Calculated properties

- heavily Tl-doped 4H-SiC (P6_3mc) with 2.78% substitution on the C sublattice (1.3×10²¹ cm⁻³), r2SCAN cell dimensions of the dopant-free crystal, periodic neutral dopants, h site 4-fold coordinated by Si, local point group 3m, spin-orbit effects excluded: HSE06 on r2SCAN geometries (remark: not checked against measurements; another form is close in energy, and other methods may prefer it) share of the conduction band edge on Tl 6.5 %, spin splitting of the conduction band edge (minority minus majority) 0.025 eV